{"compound": "PtMoTe4", "space_group": "P-6m2, hexagonal", "method": "r2SCAN", "mean density of states in a window of roughly ±0.2 eV centred on EF [states/eV per atom]": 0.404}
{"compound": "silica (SiO2)", "space_group": "P6_222, hexagonal", "system": "+2% isotropic strain within the (10-10) plane", "method": "MACE-MPA-0 (machine-learned potential)", "E_strain [meV/atom]": 7.475, "average in-plane stress (σxx + σyy)/2 (tensile > 0) [GPa]": 4.264}
{"compound": "ScLuAl2O6", "space_group": "I-42m, tetragonal", "method": "PBE", "theoretical Eg [eV]": 3.05}
{"compound": "InGaNSb", "space_group": "P3m1, trigonal", "method": "PBE", "enthalpy of formation [eV per atom]": 0.14}
{"compound": "scandium aluminate (ScAlO3)", "space_group": "R-3c, rhombohedral", "system": "under 20 GPa pressure", "method": "AM05", "theoretical Eg^dir [eV]": 4.096}
{"compound": "Ta5MoC6", "space_group": "Cmmm, orthorhombic", "method": "WC", "volume per atom [A^3/atom]": 10.9}
{"compound": "MoFe2B4", "space_group": "Immm, orthorhombic", "system": "+0.75% isotropic strain within the (100) plane", "method": "PBE", "theoretical Eg [eV]": 0.00}
{"compound": "SrAl2PbO6", "space_group": "Imm2", "method": "PBE+U", "theoretical Eg [eV]": 0.25}
{"compound": "Hf3TaSi8", "space_group": "C222, orthorhombic", "method": "PET-OMat-S (machine-learned potential)", "volume per atom [A^3/atom]": 15.8}
{"compound": "ordered Hf0.5Ti0.5N", "space_group": "P4/mmm, tetragonal", "system": "cell parameters taken from HfZrN2", "method": "MACE-MPA-0 (machine-learned potential)", "bulk modulus [GPa]": 183}
{"compound": "beryllium selenide (BeSe)", "space_group": "P4_2/mnm, tetragonal", "method": "PBE", "static εr": 7.6}
{"compound": "PtIrSi2", "space_group": "Pmn2_1, orthorhombic", "system": "+2% isotropic strain within the (001) plane", "method": "WC", "mean density of states in a window of roughly ±0.2 eV centred on EF [states/eV per atom]": 0.137}
{"compound": "lithium bismuthate (LiBiO3)", "space_group": "R-3c, rhombohedral", "method": "LDA", "elastic stiffness constant C33 [GPa]": 157.0, "elastic stiffness constant C44 [GPa]": 74.95, "Poisson's ratio (Voigt–Reuss–Hill average)": 0.280, "polycrystalline longitudinal sound velocity [km s⁻¹]": 5.188, "transverse sound velocity vt of the polycrystalline aggregate [km s⁻¹]": 2.868, "Debye temperature from elastic constants [K]": 416.7}
{"compound": "K2Fe2Ta4O13", "space_group": "C2/m", "method": "PBE+U", "enthalpy of formation [eV per atom]": -2.89}
{"compound": "MgZn5O6", "space_group": "P-4m2, tetragonal", "method": "WC", "theoretical Eg [eV]": 0.86}
{"compound": "Sr2TiSnO6", "space_group": "P4/mmm", "system": "on the lattice of Ba2TiSnO6", "method": "HSEsol", "theoretical Eg^dir [eV]": 3.582}
{"compound": "ordered Sn0.125Ge0.125Si0.75", "space_group": "P-42m, tetragonal", "system": "under 2 GPa pressure", "method": "PBE", "wavenumber of the lowest-lying optical phonon at the Brillouin zone centre (negative if imaginary) [cm-1]": 75.10}
{"compound": "ordered Sn0.75Si0.25O2", "space_group": "R-3, rhombohedral", "system": "uniaxial strain ε = +3% along [11-20]", "method": "rigid-ion Morse (force field)", "E_strain [meV/atom]": 7.310, "stress along the uniaxial loading direction (positive for tension) [GPa]": 7.195}
{"compound": "Bi3SbTe6", "system": "nanosheet, uniaxial strain εxx = -2.4%, x ∥ shortest lattice vector", "method": "HSE06@PBE", "theoretical Eg [eV]": 1.26}
{"compound": "Mg2WB6", "space_group": "P6/mmm", "method": "PBEsol", "mean density of states in a window of roughly ±0.2 eV centred on EF [states/eV per atom]": 0.248}
{"compound": "A15 V3As", "space_group": "Pm-3n", "method": "LDA", "theoretical Eg [eV]": 0.00, "experimental value": "band gap = 0 eV (A15, a metal, no gap)"}
{"compound": "PbAlS2F", "space_group": "P4/mmm, tetragonal", "system": "+4.5% [001]/[100] shear strain", "method": "PBEsol", "nearest-neighbor distance averaged over all atoms [Å]": 2.303, "d_min(Al–first shell) [Å]": 1.876, "longest Al–X distance (X = first-shell neighbor) [Å]": 1.876}
{"compound": "PtAu", "space_group": "P-6m2, hexagonal", "system": "uniaxial strain ε = +0.5% along [0001]", "method": "PBEsol", "volume per atom [A^3/atom]": 16.0}
{"compound": "delta-TiH2", "space_group": "Fm-3m", "method": "MACE-MPA-0 (machine-learned potential)", "remark": "doubtful: the cell is unstable against strain in DFT", "G_VRH [GPa]": 64.72, "isotropic Young's modulus in the Voigt–Reuss–Hill (VRH) scheme [GPa]": 171.3, "elastic stiffness constant C11 [GPa]": 220.7, "elastic stiffness constant C12 [GPa]": 132.4, "elastic stiffness constant C44 [GPa]": 83.62, "Poisson's ratio (Voigt–Reuss–Hill average)": 0.324}
{"compound": "Sr2RuNbO6", "space_group": "I4/m, tetragonal", "system": "-4.5% biaxial (001) strain at constant perpendicular cell length", "method": "PBE", "nearest-neighbor distance averaged over all atoms [Å]": 2.067, "d_min(Nb–first shell) [Å]": 1.933, "longest Nb–X distance (X = first-shell neighbor) [Å]": 1.997}
{"compound": "La2CoIn5Ga5", "space_group": "I-4m2, tetragonal", "system": "+0.5% isotropic strain within the (100) plane", "method": "PBE", "unit-cell parameter c [Å]": 30.17, "ρ_calc [g/cm^3]": 6.715, "nearest-neighbor distance averaged over all atoms [Å]": 2.781, "d_min(In–first shell) [Å]": 2.800, "longest In–X distance (X = first-shell neighbor) [Å]": 3.213, "lattice strain perpendicular to the (100) planes [%]": -0.390}
{"compound": "vanadium sesquioxide (V2O3)", "space_group": "R-3m, rhombohedral", "method": "TPSS", "mean density of states in a window of roughly ±0.2 eV centred on EF [states/eV per atom]": 0.405}
{"compound": "CoCuC2", "space_group": "Amm2, orthorhombic", "method": "PBEsol", "remark": "doubtful: it includes the strain energy of another functional's geometry", "enthalpy of formation [eV per atom]": 0.79}
{"compound": "Ti2Ag", "space_group": "I4/mmm, tetragonal", "system": "uniaxial strain ε = +3% along [110]", "method": "LDA", "mean density of states in a window of roughly ±0.2 eV centred on EF [states/eV per atom]": 0.663, "Fermi velocity averaged over the Fermi surface [10⁵ m/s]": 3.493, "E_strain [meV/atom]": 3.034, "stress along the uniaxial loading direction (positive for tension) [GPa]": 2.171}
{"compound": "cubic perovskite rubidium calcium fluoride", "method": "GW (G0W0 from PBE)", "theoretical Eg^dir [eV]": 10.18, "experimental value": "band gap = 10.9 eV"}
{"compound": "Hg5Se2Te3", "space_group": "C2", "system": "-1.5% biaxial strain in the (001) plane", "method": "LDA", "volume per atom [A^3/atom]": 29.9}
{"compound": "Si3P4", "space_group": "P6_3/m, hexagonal", "method": "HSE06", "remark": "doubtful: the step to a band edge, which was taken from another method's bands, may not hold here", "theoretical Eg^dir [eV]": 0.584}